a single Cu adatom on Cu(111) with Ta in a quarter of its top layer by r2SCAN+rVV10 (remark: the added element's arrangement is assumed) → closest Cu separation at the diffusion saddle point (lowest-barrier hop) 2.31 Å, height above the topmost atom of the clean surface at the saddle point of the lowest-barrier hop 1.88 Å, QTAIM (Bader) charge at the saddle point of the lowest-barrier hop -0.14 e, magnitude of the Hirshfeld atomic spin population N↑ − N↓ of the adatom at the easiest hop's saddle point 0.00 μ_B